According to r²SCAN, FePtRhW (I4̄m2, #119) has an ε_2 at 0.5 eV excluding the intraband (Drude) term of 19, an ε_2 at 0.75 eV excluding the intraband (Drude) term of 29, an ε_2 at 1 eV excluding the intraband (Drude) term of 34, an ε_2 at 1.25 eV excluding the intraband (Drude) term of 32, an ε_2 at 1.5 eV excluding the intraband (Drude) term of 33 and an ε_2 at 2 eV excluding the intraband (Drude) term of 33.
According to r2SCAN+rVV10, NiPo₂ (P3̄m1, #164) has an ε_2 at 0.5 eV excluding the intraband (Drude) term of 62, an ε_2 at 0.75 eV excluding the intraband (Drude) term of 45, an ε_2 at 1 eV excluding the intraband (Drude) term of 34, an ε_2 at 1.25 eV excluding the intraband (Drude) term of 32, an ε_2 at 1.5 eV excluding the intraband (Drude) term of 32 and an ε_2 at 2 eV excluding the intraband (Drude) term of 19.
According to r²SCAN, Ag₅SrY₄ (P4/mmm, #123) has an ε_2 at 0.5 eV excluding the intraband (Drude) term of 87, an ε_2 at 0.75 eV excluding the intraband (Drude) term of 44, an ε_2 at 1 eV excluding the intraband (Drude) term of 20, an ε_2 at 1.25 eV excluding the intraband (Drude) term of 9.4, an ε_2 at 1.5 eV excluding the intraband (Drude) term of 6.6 and an ε_2 at 2 eV excluding the intraband (Drude) term of 5.3.
According to r²SCAN, Al₂Mg₂Zn (P4/mbm, #127) has an ε_2 at 3 eV excluding the intraband (Drude) term of 10 and an ε_2 at 5 eV excluding the intraband (Drude) term of 2.0.
According to r²SCAN, AlY (Pbcm, #57) has an ε_2 at 3 eV excluding the intraband (Drude) term of 12 and an ε_2 at 5 eV excluding the intraband (Drude) term of 7.8.
According to r²SCAN, P₃Zn (Pmmn, #59) has an ε_2 at 0.5 eV excluding the intraband (Drude) term of 0.02, an ε_2 at 0.75 eV excluding the intraband (Drude) term of 0.00, an ε_2 at 1 eV excluding the intraband (Drude) term of 0.03, an ε_2 at 1.25 eV excluding the intraband (Drude) term of 0.32, an ε_2 at 1.5 eV excluding the intraband (Drude) term of 0.93 and an ε_2 at 2 eV excluding the intraband (Drude) term of 1.5.
According to r²SCAN, B₄CrMo₃ (Amm2, #38) has an ε_2 at 3 eV excluding the intraband (Drude) term of 14 and an ε_2 at 5 eV excluding the intraband (Drude) term of 15.
At the r²SCAN level, AlCu (Cm, #8) shows an ε_2 at 0.5 eV excluding the intraband (Drude) term of 101, an ε_2 at 0.75 eV excluding the intraband (Drude) term of 47, an ε_2 at 1 eV excluding the intraband (Drude) term of 50, an ε_2 at 1.25 eV excluding the intraband (Drude) term of 54, an ε_2 at 1.5 eV excluding the intraband (Drude) term of 53 and an ε_2 at 2 eV excluding the intraband (Drude) term of 38.
According to r²SCAN, YIr3Si2 (Imma) has an ε_2 at 3 eV excluding the intraband (Drude) term of 12 and an ε_2 at 5 eV excluding the intraband (Drude) term of 8.7.
According to r²SCAN, In₂Pd₂Pt₃ (C2/m, #12) has an ε_2 at 3 eV excluding the intraband (Drude) term of 9.9 and an ε_2 at 5 eV excluding the intraband (Drude) term of 6.4.
At the r²SCAN level, La8AgSn2 (C2/m) shows an ε_2 at 0.5 eV excluding the intraband (Drude) term of 84, an ε_2 at 0.75 eV excluding the intraband (Drude) term of 53, an ε_2 at 1 eV excluding the intraband (Drude) term of 39, an ε_2 at 1.25 eV excluding the intraband (Drude) term of 33, an ε_2 at 1.5 eV excluding the intraband (Drude) term of 27 and an ε_2 at 2 eV excluding the intraband (Drude) term of 18.
At the r²SCAN level, Ba4Pd3Ga (Pmm2) shows an ε_2 at 0.5 eV excluding the intraband (Drude) term of 42, an ε_2 at 0.75 eV excluding the intraband (Drude) term of 25, an ε_2 at 1 eV excluding the intraband (Drude) term of 18, an ε_2 at 1.25 eV excluding the intraband (Drude) term of 18, an ε_2 at 1.5 eV excluding the intraband (Drude) term of 14 and an ε_2 at 2 eV excluding the intraband (Drude) term of 10.
According to r²SCAN, Mg₂Y₃Zn₂ (C2/m, #12) has an ε_2 at 0.5 eV excluding the intraband (Drude) term of 61, an ε_2 at 0.75 eV excluding the intraband (Drude) term of 31, an ε_2 at 1 eV excluding the intraband (Drude) term of 23, an ε_2 at 1.25 eV excluding the intraband (Drude) term of 20, an ε_2 at 1.5 eV excluding the intraband (Drude) term of 20 and an ε_2 at 2 eV excluding the intraband (Drude) term of 15.
At the r²SCAN level, Mn₂NbTa (Fm3̄m, #225) shows an ε_2 at 3 eV excluding the intraband (Drude) term of 28 and an ε_2 at 5 eV excluding the intraband (Drude) term of 18.
According to r²SCAN, Au₂CuZn (P4/mmm, #123) has an ε_2 at 0.5 eV excluding the intraband (Drude) term of 48, an ε_2 at 0.75 eV excluding the intraband (Drude) term of 21, an ε_2 at 1 eV excluding the intraband (Drude) term of 7.6, an ε_2 at 1.25 eV excluding the intraband (Drude) term of 3.6, an ε_2 at 1.5 eV excluding the intraband (Drude) term of 2.2 and an ε_2 at 2 eV excluding the intraband (Drude) term of 2.0.
At the r²SCAN level, Pt3Ga (P4/mbm) shows an ε_2 at 3 eV excluding the intraband (Drude) term of 16 and an ε_2 at 5 eV excluding the intraband (Drude) term of 7.0.
At the r2SCAN+rVV10 level, PSn₂Te (R3̄m, #166) shows an ε_2 at 0.5 eV excluding the intraband (Drude) term of 36, an ε_2 at 0.75 eV excluding the intraband (Drude) term of 7.5, an ε_2 at 1 eV excluding the intraband (Drude) term of 3.8, an ε_2 at 1.25 eV excluding the intraband (Drude) term of 15, an ε_2 at 1.5 eV excluding the intraband (Drude) term of 40 and an ε_2 at 2 eV excluding the intraband (Drude) term of 45.
At the r²SCAN level, Ge₄Pd₄Y₃ (Immm, #71) shows an ε_2 at 0.5 eV excluding the intraband (Drude) term of 63, an ε_2 at 0.75 eV excluding the intraband (Drude) term of 45, an ε_2 at 1 eV excluding the intraband (Drude) term of 28, an ε_2 at 1.25 eV excluding the intraband (Drude) term of 19, an ε_2 at 1.5 eV excluding the intraband (Drude) term of 13 and an ε_2 at 2 eV excluding the intraband (Drude) term of 9.4.
According to r²SCAN, HfN₂Ti (P4/mmm, #123) has an ε_2 at 3 eV excluding the intraband (Drude) term of 1.4 and an ε_2 at 5 eV excluding the intraband (Drude) term of 5.1.
According to r²SCAN, Pt8ZnB2 (C2/m) has an ε_2 at 3 eV excluding the intraband (Drude) term of 12 and an ε_2 at 5 eV excluding the intraband (Drude) term of 9.0.
According to r²SCAN, BaGa₃Ni₅ (Cmcm, #63) has an ε_2 at 3 eV excluding the intraband (Drude) term of 9.1 and an ε_2 at 5 eV excluding the intraband (Drude) term of 5.6.
At the r²SCAN level, B₂CoN₂RhY₂ (P4̄m2, #115) shows an ε_2 at 0.5 eV excluding the intraband (Drude) term of 11, an ε_2 at 0.75 eV excluding the intraband (Drude) term of 21, an ε_2 at 1 eV excluding the intraband (Drude) term of 41, an ε_2 at 1.25 eV excluding the intraband (Drude) term of 24, an ε_2 at 1.5 eV excluding the intraband (Drude) term of 16 and an ε_2 at 2 eV excluding the intraband (Drude) term of 9.7.
According to r²SCAN, MgY₅Zn₆ (Immm, #71) has an ε_2 at 3 eV excluding the intraband (Drude) term of 15 and an ε_2 at 5 eV excluding the intraband (Drude) term of 5.8.
At the r²SCAN level, As₂CaCuNi (I4̄m2, #119) shows an ε_2 at 3 eV excluding the intraband (Drude) term of 8.0 and an ε_2 at 5 eV excluding the intraband (Drude) term of 7.1.
According to r²SCAN, Al₃Au₅ (P4/mmm, #123) has an ε_2 at 0.5 eV excluding the intraband (Drude) term of 73, an ε_2 at 0.75 eV excluding the intraband (Drude) term of 47, an ε_2 at 1 eV excluding the intraband (Drude) term of 28, an ε_2 at 1.25 eV excluding the intraband (Drude) term of 27, an ε_2 at 1.5 eV excluding the intraband (Drude) term of 25 and an ε_2 at 2 eV excluding the intraband (Drude) term of 19.
At the r²SCAN level, Au₂Zn (P6₃/mmc, #194) shows an ε_2 at 3 eV excluding the intraband (Drude) term of 7.7 and an ε_2 at 5 eV excluding the intraband (Drude) term of 4.0.
At the r²SCAN level, Pd₄Ti₃ (R3̄, #148) shows an ε_2 at 0.5 eV excluding the intraband (Drude) term of 89, an ε_2 at 0.75 eV excluding the intraband (Drude) term of 51, an ε_2 at 1 eV excluding the intraband (Drude) term of 42, an ε_2 at 1.25 eV excluding the intraband (Drude) term of 30, an ε_2 at 1.5 eV excluding the intraband (Drude) term of 24 and an ε_2 at 2 eV excluding the intraband (Drude) term of 19.
According to r²SCAN, CrNbW₂ (F4̄3m, #216) has an ε_2 at 3 eV excluding the intraband (Drude) term of 22 and an ε_2 at 5 eV excluding the intraband (Drude) term of 18.
At the r²SCAN level, CuMg₅Rh₄ (P4/mmm, #123) shows an ε_2 at 0.5 eV excluding the intraband (Drude) term of 54, an ε_2 at 0.75 eV excluding the intraband (Drude) term of 38, an ε_2 at 1 eV excluding the intraband (Drude) term of 28, an ε_2 at 1.25 eV excluding the intraband (Drude) term of 19, an ε_2 at 1.5 eV excluding the intraband (Drude) term of 18 and an ε_2 at 2 eV excluding the intraband (Drude) term of 14.
At the r2SCAN+rVV10 level, BaBi₂Rh (Cmcm, #63) shows an ε_2 at 3 eV excluding the intraband (Drude) term of 7.8 and an ε_2 at 5 eV excluding the intraband (Drude) term of 8.4.
According to r²SCAN, LaMgAl (P-62m) has an ε_2 at 3 eV excluding the intraband (Drude) term of 8.6 and an ε_2 at 5 eV excluding the intraband (Drude) term of 6.2.
At the r²SCAN level, Cu₄LaSi₃ (P4/mmm, #123) shows an ε_2 at 0.5 eV excluding the intraband (Drude) term of 57, an ε_2 at 0.75 eV excluding the intraband (Drude) term of 28, an ε_2 at 1 eV excluding the intraband (Drude) term of 17, an ε_2 at 1.25 eV excluding the intraband (Drude) term of 12, an ε_2 at 1.5 eV excluding the intraband (Drude) term of 14 and an ε_2 at 2 eV excluding the intraband (Drude) term of 7.8.